formula & symmetry & functional & formation energy [eV atom⁻¹] \\
\hline
CaNiO3 & C2/m & r²SCAN+U & -1.81 \\
brannerite-type CdV2O6 & C2/m & r²SCAN+rVV10 & -2.34 \\